Computed values

Compound & System & Functional & Remark & Initial-state oxygen 1s core-electron binding energy minus its mean value in the film without defects [eV] & Initial-state ΔBE(O 1s) vs. the same atom without the defect [eV] \\
\hline
amorphous InGaZnO4 & O atom (bonded to 3 In and 1 Ga; 2.97 Å from the defect) at an O vacancy (charge 0; the missing O was bonded to 3 In and 1 Zn; nearest metals In at 1.3 Å, In at 2.1 Å, Zn at 2.2 Å, In at 2.9 Å and Ga at 3.0 Å) & r²SCAN & not checked against measurements; a learned potential made the glass; with the core hole its sign may differ & 0.29 & 0.18 \\